Calculated properties

Ni1 Ru1 Sc6 [I4/mmm] was studied in r2SCAN meta-GGA, where its spontaneous magnetization equals 0.28 T and its spin polarization P at the Fermi energy equals 56 %.

Ba4 O1 Sb2 [P21/m] was studied in HSE06 hybrid DFT, where its calculated smallest direct gap equals 1.49 eV, its calculated band gap with SOC equals 1.28 eV and its calculated minimum direct band gap with spin-orbit coupling equals 1.34 eV.

Mg1 Pd5 Y4 [P4/mmm] was studied in r2SCAN meta-GGA, where its V_zz(Mg) equals 0.61 ×10²¹ V/m², its EFG asymmetry (Mg) equals 0.00, its magnitude of e²qQ/h at the Mg site equals 2.95 MHz and its highest NQR transition frequency for Mg equals 0.886 MHz.

Within r2SCAN meta-GGA, Cu3 Y2 Zn2 [C2/m] (remark: metallic, and in good metals electrons carry most of the heat) is found to have a bulk modulus divided by modulus of rigidity of 3.08, a longitudinal sound velocity of 4.22 km/s, a transverse wave speed c_T of 2.01 km/s, a Debye velocity of 2.26 km/s, a θ_D of 259 K and a minimum lattice thermal conductivity of 0.68 W m⁻¹ K⁻¹.

Experiment gives CuCl (F-43m) a band gap of 3.39 eV (low temperature, exciton energy plus binding energy, exciton spectroscopy). Within HSE06 hybrid DFT, cuprous chloride-IV is found to have a calculated E_g of 2.2 eV.

Pd3 Sr3 Zn8 [Immm] was studied in r2SCAN meta-GGA, where its reflectivity at 450 nm equals 57 %, its reflectivity at 550 nm equals 64 %, its reflectivity at 633 nm equals 65 % and its reflectivity at 650 nm equals 66 %.

Within r2SCAN+rVV10, Bi1 In1 Sn1 [I4mm] is found to have a DOS at E_F with SOC of 0.53 per eV per atom.

Within r2SCAN meta-GGA, Bi1 Rh1 [Pnma] is found to have a Rh 4d PDOS at E_F (states/eV/Rh atom) of 0.58, a Bi 6s PDOS at E_F (states/eV/Bi atom) of 0.073 and a Bi 6p PDOS at E_F (states/eV/Bi atom) of 0.22.